Calculated properties

CuAl0.733Rh0.267O2 [R-3m], random alloy | r2SCAN | mean atomic volume 10.3 Å^3/atom
anti-CdCl2-type dicesium oxide, fluorine substituting for oxygen, Δμ at the growth limit of lowest defect ΔHf | r2SCAN+rVV10 with HSE06 band edges | E_form (EF at midgap) -0.55 eV
ordered In0.5Al0.5P [I-42d], phosphorus antisite on the indium site | r2SCAN with HSE06 band edges | free-to-bound emission linewidth at 300 K (hole capture in charge state 0) 0.27 eV
Nb2Ba2O7 [Cmc21], fluorine substituting for oxygen, site at 0 0.3 0.21, multiplicity 4, Wyckoff letter a | HSE06 | donor level (+1/0) above Ev 3.44 eV | donor ionization energy (+1/0) 0.82 eV
GdP5 [P21/m], (100) surface, ending in half a plane of Gd over 3 P, 2 P, 2 P, 3 P, 2 Gd and 3 P, from the bulk band edges | HSE06 | ionisation energy 4.55 eV
Sr7GeN6 [Pbcn], (100) surface, ending in Sr over Sr and N, from the bulk band edges | HSE06 | ionisation energy 2.09 eV
ordered Zr0.75Ti0.25N (0001) surface [R-3m], terminated by half a plane of Ti, with N beneath | r2SCAN | mean of the two principal surface stresses (tension positive) -2.7 N/m
Ti5NaSe8 (20-1) surface [C2/m], terminated by half a plane of Na, with Se beneath | r2SCAN | γ_surf 0.21 J m⁻²
MnNi3Al2 [P-3m1], (10-10) surface, ending in NiAl over MnNi | r2SCAN | mean of the two principal surface stresses (tension positive) 2.5 N/m
Bi2BaO4 [C2/m], paired Ba-on-Bi and Bi-on-Ba antisites, charge: 0 | r2SCAN+rVV10 | E_f (close antisite pair) 0.96 eV
tetragonal gadolinium orthoniobate (112) surface, O-terminated, with 2 O beneath, from the bulk band edges | HSE06 | E_vac − E_CBM 2.84 eV
Ga3Co4Ta (001) surface [I4/mmm], terminated by half a plane of Ga, with 2 Co beneath | r2SCAN | vacuum work function 4.22 eV
SbTeBr [P3m1] | r2SCAN+rVV10 | computed smallest direct gap including spin–orbit coupling (SOC) 0.75 eV
Ti6SiN4 (130) surface [Cmcm], terminated by half a plane of Si, with Ti beneath | r2SCAN | shift of the outer Si atoms toward the vacuum, relative to the slab midplane 0.22 angstrom
cubic barium zirconium oxide (210) surface, ZrO2-terminated, with BaO beneath, from the bulk band edges | r2SCAN | ionisation energy 5.40 eV
SnBi4S7 [P-3m1], bismuth vacancy defect, Wyckoff position 2d (1/3, 2/3, 0.16), most favorable growth conditions for the defect | r2SCAN+rVV10 with HSE06 band edges (remark: further charges may be stable) | E_form (EF at midgap) 1.29 eV